{"compound": "amorphous GeSe2", "system": "one HCl molecule", "method": "rev-vdW-DF2 on r2SCAN+rVV10 geometries", "remark": "not checked against measurements; a learned potential made the glass; in some cells the gas only turns or shifts at the saddle, or the barrier is only a lower bound for its path, or a lower path may be missing, or the top is approximate, as no saddle converged, or one of the path's saddles is unconfirmed, so the barrier may be too low", "barrier to permeation (highest point of the easiest path through the glass, relative to the free gas, median over 5 cells) [eV]": 0.50}